According to r2SCAN+rVV10, ordered NiSe1.5S0.5 (C2/m, #12) (remark: doubtful: it includes the strain energy of another functional's geometry) has a formation enthalpy of -0.36 eV per atom.
According to GGA-PBEsol, Cd3Zn3SeSTe4 (Cm, #8) has a formation enthalpy of -0.44 eV per atom.